{"formula": "monoclinic hafnium oxide", "case": "S_O-F_O associate, charge 0, spin 1/2, on the O site with 3 Hf at a mean 2.08 Å and the O site with 3 Hf at a mean 2.08 Å, about C1 symmetry, nucleus: Hf with 7 O at 2.05 to 2.26 Å, 3.17 Å from the atom with the most spin", "xc": "hybrid DFT (HSE06)", "remark": "hardly checked against measurements for such a metal; this charge is never the stable one; the orbital term is left out, and may be large; the isotropic part lacks core polarization", "isotropic hyperfine coupling constant of ¹⁷⁷Hf [MHz]": -19.6, "¹⁷⁷Hf anisotropic hyperfine parameter b (A∥ = a + 2b) [MHz]": 4.73}
{"formula": "HfZrO4 (HZO)", "sg": "Pc", "case": "W_Hf-Al_Zr associate, polar orthorhombic phase, Hf and Zr in alternate (001) planes, charge -1, spin 1, about C1 symmetry, nucleus: Hf with 7 O at 2.05 to 2.24 Å, 3.46 Å from the atom with the most spin", "xc": "PBEsol on HSE06 geometries", "remark": "hardly checked against measurements for such a metal; the isotropic part lacks core polarization", "isotropic hyperfine coupling constant of ¹⁷⁷Hf [MHz]": 7.76, "¹⁷⁷Hf anisotropic hyperfine parameter b (A∥ = a + 2b) [MHz]": 0.34}